pristine Co(0001), surface Co atom (bonded to 9 Co, and to Sn of the adsorbate; level with the adsorbate-free surface's top heavy atom; one of 2 alike) beside reacted SnCl4 (split into Sn (on Co) and 4 × Cl (on Co)), coverage 1.19 × 10¹⁴ cm⁻² by r2SCAN+rVV10 (remark: other products may be lower) -> length of the shortest cobalt–cobalt bond 2.36 Å, longest Co-Co bond distance 2.53 Å, surface–adsorbate Co–Sn bond length 2.58 Å